[r²SCAN+rVV10] NbS4 in P-1: V/N = 23.7 Å3/atom
[r²SCAN+rVV10] Hf2TiN4 in Pnma: V/N = 12.2 Å3/atom
[r2SCAN meta-GGA] Sr4Ni3C5 in C2/m, non-spin-polarized: V/N = 17.7 Å3/atom
[r2SCAN meta-GGA] MgScSbO5 in P21/c: V/N = 10.9 Å3/atom